DFT results

Task: estimate the scalar-relativistic CCSD(T) result for a pair of neutral He and Ni atoms in vacuum (lowest-energy electronic solution found, vs. two non-interacting atoms) (remark: not checked against measurements; less sure, as one determinant describes the pair poorly).
Answer: interaction energy (1.2 Å apart) 2.670 eV, interaction energy (1.3 Å apart) 1.700 eV, interaction energy (1.8 Å apart) 0.483 eV, interaction energy (2 Å apart) 0.397 eV and interaction energy (2.2 Å apart) 0.367 eV

Task: estimate the scalar-relativistic Hartree-Fock result for a pair of neutral Cl and Hf atoms in vacuum (lowest-energy electronic solution found, vs. two non-interacting atoms) (remark: not checked against measurements; lacks spin-orbit coupling, which matters here).
Answer: interaction energy (1 Å apart) 134.8 eV, interaction energy (1.1 Å apart) 88.65 eV, interaction energy (1.2 Å apart) 59.42 eV, interaction energy (1.3 Å apart) 39.31 eV, interaction energy (1.4 Å apart) 25.35 eV and interaction energy (1.5 Å apart) 15.73 eV

Q: What does scalar-relativistic Hartree-Fock give for a pair of neutral P and Au atoms in vacuum (lowest-energy electronic solution found, vs. two non-interacting atoms) (remark: not checked against measurements)?
A: The interaction energy (1.2 Å apart) is 52.53 eV, the interaction energy (1.3 Å apart) is 33.31 eV, the interaction energy (1.4 Å apart) is 21.02 eV, the interaction energy (1.5 Å apart) is 13.05 eV, the interaction energy (1.6 Å apart) is 7.849 eV and the interaction energy (1.8 Å apart) is 2.286 eV.

Task: estimate the scalar-relativistic PBE0 result for the isolated neutral In–In diatomic system (lowest-energy electronic solution found, vs. two non-interacting atoms) (remark: not checked against measurements).
Answer: interaction energy (1.4 Å apart) 48.92 eV, interaction energy (1.5 Å apart) 31.85 eV, interaction energy (1.6 Å apart) 20.76 eV, interaction energy (1.8 Å apart) 8.592 eV, interaction energy (2 Å apart) 3.088 eV and interaction energy (2.2 Å apart) 0.554 eV